Calculated properties

formula; case; method; remark; segregation energy from a substitutional site in bulk Cu (negative if bound) [eV]
fcc Cu Σ27(115)[1-10] symmetric tilt grain boundary with a solute Zn atom; Cu substitutional site, 1.0 Å off the boundary plane, 1 solute/1.00 nm²; r2SCAN meta-GGA; this method missed its lab check; -0.06